At the HSE06 level, a neutral missing Nb atom in a sheet of Nb3Br8 (Br-rich limit, 33-atom supercell) (remark: doubtful: it includes the strain energy of another functional's geometry) shows a defect formation energy of -2.66 eV.

According to r2SCAN+rVV10, a neutral missing Mo atom in TaMo2SnS8 (space group P-6m2) (36-atom simulation cell, with respect to the elemental phases) has a defect formation energy of 5.80 eV.

According to LDA, a neutral Al-on-In antisite (site 2 of 2) in InAl2N3 (space group R3) (24-atom simulation cell, with respect to the elemental phases) (remark: doubtful: it includes the strain energy of another functional's geometry) has a defect formation energy of -3.22 eV.

According to MACE-MPA-0 (machine-learned potential), a neutral In-on-Nb antisite in Mg2NbRh4In (space group P4/mmm) (32-atom simulation cell, with respect to the elemental phases) has a defect formation energy of -0.15 eV.